crystal & space group & case & theory & remark & result & measured \\
\hline
β-yttrium(III) fluoride & - & gap: HSE06, wavelength: 589, thickness: 500 & r2SCAN with independent particles and HSE06's gap, at long wavelengths & - & static refractive index in the independent-particle approximation 1.56; IPA birefringence Δn(0) in the static limit 0.035 & refractive index 1.46 (at 2500 nm) \\
La2CuPd5S8 & Pmmm & (001) surface & RPBE & relaxed again to a volume 8% larger than its try's & RPBE adsorption energy of CO -1.05 eV & - \\
CaSn2Te3 & Immm & neutral Sn vacancy (VSn), in the tin-rich limit & r²SCAN & - & energy of formation 0.42 eV & - \\
Ti3Au4N2 & P-3m1 & - & PBEsol & - & shear elastic modulus 59 GPa; elastic modulus (E) 160 GPa & - \\
Ti16Ge5N12 & P-6m2 & - & r²SCAN & - & V/N 11.3 Å³ per atom & - \\
ZnAlCrS4 & P3m1 & - & HSE06 & - & theoretical band gap Eg 0.78 eV & - \\
W3MoC4 & P-6m2 & - & r²SCAN & - & shear elastic modulus 282 GPa; elastic modulus (E) 683 GPa & - \\
MnFe3NiAl3 & R-3m & - & r²SCAN & - & maximum on-site magnetic moment 3.00 Bohr magnetons; μ0M 0.68 T; Fermi-level spin polarization magnitude 15 %; min(E_non-FM) − EFM -19 meV per magnetic atom & - \\
MgHf2N2 & R-3m & - & r²SCAN & - & shear elastic modulus 82 GPa; elastic modulus (E) 209 GPa & - \\
NdCu2O4 & C2/c & - & r²SCAN & 4f moments left out & net magnetic moment μ 0.00 μB/atom & - \\
Bi2Sb2S3 & R-3m & - & r2SCAN+rVV10 & - & net magnetic moment μ 0.00 μB/atom & - \\
Zr20Sb12N3Te & P-31m & - & r²SCAN & - & density ρ 7.68 g/cc; decomposition energy ΔEd (compound minus competing phases) 32 meV per atom; E_coh per atom 5.47 eV/atom; DOS at the Fermi level 0.40 per eV per atom & - \\
Ru2HfGa & R-3m & - & r²SCAN & - & density ρ 12.31 g/cc; E_coh per atom 6.09 eV/atom; DOS at the Fermi level 0.484 per eV per atom & - \\
MgCd2MnTe4 & I-4 & - & r²SCAN & - & density ρ 4.98 g/cc; decomposition energy ΔEd (compound minus competing phases) 10 meV per atom; E_coh per atom 2.71 eV/atom & - \\
ZrTaIr2GeSb & P-4m2 & - & r²SCAN & - & net magnetic moment μ 0.00 μB/atom & - \\
low quartz (silicon(IV) oxide) & - & - & r²SCAN & - & net magnetic moment μ 0.00 μB/atom & - \\
NaBiSe2 & P41212 & - & r²SCAN & - & formation enthalpy -0.83 eV/atom & - \\
Na8GdGa4AlGe6O24(BH4)2 & P-4 & - & r²SCAN & - & shear elastic modulus 18 GPa; elastic modulus (E) 47 GPa & - \\
InTi5O4Te2 & P4/mmm & - & r²SCAN & - & formation enthalpy -2.03 eV/atom & - \\
TlIrS2 & R-3m & - & r²SCAN & - & net magnetic moment μ 0.00 μB/atom & - \\
Cs3Ga2(NH3)(NH2)F8 & P1 & - & HSE06 & - & V/N 16.9 Å³ per atom & - \\
AuSbO4 & P2/m & - & r2SCAN+rVV10 & - & shear elastic modulus 40 GPa; elastic modulus (E) 101 GPa & - \\
LiCu2AsSe4 & I-4 & - & the study of doping limits (r2SCAN, against HSE06's band edges) & - & p-type doping limit above the VBM -0.37 eV; depth of the n-type pinning level below the bottom of the conduction band -0.12 eV & - \\
SnTe3 & P4/mmm & - & r2SCAN+rVV10 & - & density ρ 6.55 g/cc; decomposition energy ΔEd (compound minus competing phases) 60 meV per atom; E_coh per atom 2.83 eV/atom; DOS at the Fermi level 0.44 per eV per atom & - \\